Crystal; Space group; System; Method; Remark; Result
wurtzite AlN; P63mc; Ca on Al's site next to Zr on Al's site, charge +1, spin 1/2, about C1 symmetry, nucleus: Al with 4 N at 1.86 to 1.94 Å, 1.94 Å from the atom with the most spin; DFT-HSE06; the isotropic part lacks core polarization; "isotropic ²⁷Al hyperfine coupling a -20.6 MHz; axial ²⁷Al hyperfine coupling b (A∥ = a + 2b) 0.89 MHz"
monoclinic hafnium dioxide; -; N(i)-Ta(Hf), charge -3, spin 1/2, about C1 symmetry, nucleus: Hf with 7 O at 2.04 to 2.24 Å, 3.48 Å from the atom with the most spin; PBEsol on HSE06 geometries; "hardly checked against measurements for such a metal; the isotropic part lacks core polarization"; "isotropic ¹⁷⁷Hf hyperfine coupling a 9.86 MHz; axial ¹⁷⁷Hf hyperfine coupling b (A∥ = a + 2b) -0.25 MHz"